Calculated properties

* Z phase (CrNbN): r2SCAN+rVV10 theoretical band gap Eg 0.00 eV
* ZnNBr₂ (P2/m): HSE06 hybrid DFT theoretical band gap Eg 3.62 eV
* SiI₃ (R3̄): HSE06+D3 theoretical band gap Eg 3.67 eV
* BaPb2BrF5 (P4/mmm): HSE06 hybrid DFT theoretical band gap Eg 3.84 eV
* ordered LiSr₀.₅Ca₀.₅N (P4mm): r2SCAN meta-GGA theoretical band gap Eg 1.69 eV
* NaSbBr₂F₂ (P1̄): DD-r2SCANH with spin-orbit coupling theoretical band gap Eg 5.06 eV
* spinel ZnGa₂O₄ (Fd3̄m): DD-r2SCANH with spin-orbit coupling theoretical band gap Eg 5.62 eV
* ordered Sr₀.₅Ca₀.₅HF (P2₁/m): HSE06 hybrid DFT theoretical band gap Eg 5.56 eV
* NaTiTaS₄ (P2/m): DFT (PBEsol) theoretical band gap Eg 0.00 eV
* BiBr3 (R-3): HSE06+D3 theoretical band gap Eg 3.50 eV
* Co₂NiP₆ (P2₁/c): HSE06 hybrid DFT theoretical band gap Eg 0.00 eV
* hexagonal Y₂O₂S (P3̄m1): HSE06 hybrid DFT theoretical band gap Eg 4.21 eV [measured: band gap = 4.7 eV]
* Ca₂GaH₂ (I4/mmm): r2SCAN+rVV10 theoretical band gap Eg 0.00 eV
* orthorhombic BeSiN₂ (Pna2₁): DD-r2SCANH theoretical band gap Eg 7.54 eV
* Ba₃Ti₃O₆(BO₃)₂ (P31m): HSE06 hybrid DFT theoretical band gap Eg 4.15 eV
* NaBO₂ (Cmc2₁): HSE06 hybrid DFT theoretical band gap Eg 6.15 eV
* SrGeCl4 (Pmn21): HSE06 hybrid DFT theoretical band gap Eg 4.11 eV
* Th2COCl2 (P-4m2): r2SCAN meta-GGA theoretical band gap Eg 1.28 eV
* ordered Sr₀.₅Ca₀.₅I₀.₅Br₁.₅ (P2₁): HSE06 hybrid DFT theoretical band gap Eg 4.97 eV
* Rb₂TiOCl₄ (P4mm): HSE06 hybrid DFT theoretical band gap Eg 4.47 eV
* LaBi₂TaO₇ (Imma): DD-r2SCANH with spin-orbit coupling theoretical band gap Eg 2.57 eV
* Hg3Ge3Si5O17 (P1): HSE06 hybrid DFT theoretical band gap Eg 3.19 eV
* Zn₃AsBr₃ (Pm): HSE06 hybrid DFT theoretical band gap Eg 2.16 eV
* B₂P₂O₇F₂ (C2): HSE06 hybrid DFT theoretical band gap Eg 8.32 eV